Computed values

Within GGA-PBEsol, the band of the skeletal bend at C bonded to four Si (mixed with the motion of the slab's own bonds; symmetric Si-C stretch of C bonded to four Si; one mode per cell) at the reacting site after the step SiH2Cl2(g) → SiHCl2* + H* (at the two atoms of one dimer (bare Si and bare C)) on clean Si(001)-2×1 (2.4 nm² cell) (remark: not checked against measurements; the product may have lower forms; rough, from few k-points) is found to have an infrared intensity (per cell, summed over both in-plane directions) of 460 km/mol.
Within rev-vdW-DF2, the band of the umbrella of CH3 bonded to C (mixed with the wag of CH2 bonded to C and N; 3 modes per cell) at the reacting site after the step O-H* + Hf(NEtMe)4 → O-Hf(NEtMe)3* + HNEtMe on (101) surface of α-cristobalite SiO<sub>2</sub> with 4.9 Q³ silanols/nm² (cell area 1.6 nm²) (remark: not checked against measurements; the product may have lower forms) is found to have an infrared intensity (per cell, field normal to the surface) of 5.5 km/mol.